DFT results

Q: What does PET-OMat-S (machine-learned potential) give for Sr$_{5}$CaAl$_{4}$ (No. 123)?
A: The lowest optical phonon at the zone centre (negative if imaginary) is 37.90 cm⁻¹.

Q: What does HSE06 give for MnAuCoGe (No. 216) (remark: doubtful: the cell is unstable against strain in DFT)?
A: The bulk modulus is 111 GPa.

Task: estimate the HSE06 result for Mo$_{4}$IrRhCu$_{2}$ (No. 123).
Answer: density of states within about 0.2 eV of the Fermi level 0.735 states/eV per atom

Q: What does HSE06 give for Ca2MnO3 (Immm) (+3.6% uniaxial strain along [010])?
A: The calculated band gap is 3.94 eV.

Q: What does rMS-RPBEl give for Ti3Co4Ag (R-3m)?
A: The density of states within about 0.2 eV of the Fermi level is 0.797 states/eV per atom.

Task: estimate the MGGAC result for LiBi2NbO6 (R3) (R3 order with 71% unlike pairs) (remark: doubtful: a label or description may not fit the structure that was computed).
Answer: calculated band gap 3.38 eV

Task: estimate the r2SCAN result for Sr$_{3}$Mg$_{2}$P$_{4}$ (No. 12) (+2% biaxial (100) strain at constant perpendicular cell length).
Answer: energy relative to the unstrained cell 7.445 meV/atom and mean in-plane stress, positive in tension 2.400 GPa

Q: What does r2SCAN give for Ba2UP2O10 (C2/m) (+0.75% biaxial strain in the (100) plane)?
A: The energy relative to the unstrained cell is 0.466 meV/atom and the mean in-plane stress, positive in tension is 0.649 GPa.

Task: estimate the PBEsol result for Cu$_{2}$HgSiS$_{2}$Se$_{2}$ (No. 42).
Answer: hole mass (harmonic mean over directions) 0.401 m_e, shear modulus (Hill average) 26.64 GPa, Young's modulus (Hill average) 71.47 GPa, Poisson's ratio (Hill average) 0.341 and longitudinal speed of sound in a polycrystal 4.342 km/s

Task: estimate the SevenNet-l3i5 (machine-learned potential) result for CaBSbO$_{5}$ (No. 152) (remark: without LO-TO splitting).
Answer: top optical phonon 1077 cm⁻¹

Task: estimate the r2SCAN result for Be2Sn2P3As (C2).
Answer: transverse speed of sound in a polycrystal 3.508 km/s and elastic Debye temperature 422.5 K

Task: estimate the PBEsol result for RuCo$_{2}$Al$_{3}$ (No. 123).
Answer: density of states within about 0.2 eV of the Fermi level 0.431 states/eV per atom